crystal & space group & functional & result \\
\hline
MgAlInPbO₆ & R3 & HSE06 hybrid DFT & mass per unit volume 6.908 g/cm^3; mean NN distance 1.990 Å; a 5.262 Å; c lattice constant 14.11 Å; mean Pb-site bond distance (CN = 6) 2.167 Å \\
Pd₃Ge & Pmmn & r2SCAN meta-GGA & mass per unit volume 10.99 g/cm^3; mean NN distance 2.683 Å; a 4.497 Å; b 5.620 Å; c lattice constant 4.684 Å; mean Pd-site bond distance (CN = 12) 2.762 Å \\
Sr₄Li₃Sn & Pmm2 & DFT (PBEsol) & mass per unit volume 2.825 g/cm^3; mean NN distance 3.184 Å; a 4.584 Å; b 4.958 Å; c lattice constant 12.67 Å; mean Li-site bond distance (CN = 2) 2.952 Å \\
ZrHfPd2Si4 & Pm & DFT (PBEsol) & mass per unit volume 7.779 g/cm^3; mean NN distance 2.500 Å; a 4.919 Å; b 3.731 Å; c lattice constant 6.920 Å; angle between the a and c axes of the conventional cell 90.19 deg \\
Pd₂Co₁₃ & P1̄ & r2SCAN meta-GGA & mass per unit volume 9.480 g/cm^3; mean NN distance 2.456 Å; a 5.614 Å; b 5.691 Å; c lattice constant 6.185 Å; mean Co-site bond distance (CN = 12) 2.523 Å \\
CdSnSeTe & I4̄m2 & DFT (PBEsol) & mass per unit volume 6.819 g/cm^3; mean NN distance 2.896 Å; a 5.986 Å; c lattice constant 11.90 Å; mean Cd-site bond distance (CN = 6) 2.988 Å \\
Al₂TaNbO₈ & P1̄ & r2SCAN meta-GGA & mass per unit volume 6.282 g/cm^3; mean NN distance 1.891 Å; a 4.532 Å; b 5.453 Å; c lattice constant 9.755 Å; mean Al-site bond distance (CN = 8) 2.178 Å \\
ZrSn₃Se₈ & Cm & r2SCAN+D3(BJ) & mass per unit volume 5.681 g/cm^3; mean NN distance 2.699 Å; a 25.70 Å; b 3.809 Å; c lattice constant 6.651 Å; angle between the a and c axes of the conventional cell 104.4 deg \\